Computed values

In experiments on SnRb2I6 (Fm-3m), a = 11.6 Å (K2PtCl6 type). We ran DFT-PBE on cubic SnRb2I6 and found that its length of lattice vector a is 11.88 Å, its density ρ is 4.165 g/cc, its mean NN distance is 3.192 Å, its shortest I–neighbor distance in the first coordination shell is 2.904 Å and its maximum first-shell bond length around iodine is 2.904 Å. When Mn2Ti Laves phase is calculated with DFT (LDA), the density of states within about 0.4 eV of the Fermi energy is 1.341 states/eV per atom. We ran DFT-PBE on Nb3Ta2HfC6 in Cm (biaxially strained by -1.5% in the (100) plane) and found that its density of states within about 0.4 eV of the Fermi energy is 0.316 states/eV per atom. When Sn2HfPb3S9 in Cmmm is calculated with revTPSS (remark: doubtful), the density of states within about 0.4 eV of the Fermi energy is 0.233 states/eV per atom. We ran PBEsol0 on TaPb2ScO6 in Amm2 and found that its calculated band gap Eg is 4.5 eV. When BiTiO3 in R-3 is calculated with PBE+D3(BJ), the calculated lowest direct bandgap is 0.835 eV. We ran PET-OMAD-S (machine-learned potential) on In2NP in R3m (biaxially strained by +1% in the (0001) plane) and found that its energy relative to the unstrained structure is 1.926 meV per atom and its mean in-plane stress σ∥ (positive = tensile) is 1.503 GPa. We ran DFT-PBE on MoWO2S2 in P-6m2 ((0001) biaxial strain, ε∥ = +2%, ε⊥ = 0) and found that its calculated band gap Eg is 0.0 eV. We ran GW (G0W0@PBE) on Al4AsP3 in P-43m and found that its calculated lowest direct bandgap is 1.934 eV. When a 2D slab of Ge2SeTe (+1% in-plane uniaxial strain perpendicular to the shortest lattice vector) is calculated with r2SCAN+rVV10, the electron effective mass m* is 0.59 mₑ. We ran PBE+U on Pt2MnSr2O7 in P-421m and found that its ΔHf is -1.7 eV per atom. When TiZrBa2O6 in P4/mmm ((110) biaxial strain, ε∥ = +2%, ε⊥ = 0) is calculated with DFT-r2SCAN, the mean NN distance is 2.214 Å, the shortest Ti–neighbor distance in the first coordination shell is 1.977 Å and the maximum first-shell bond length around titanium is 2.105 Å.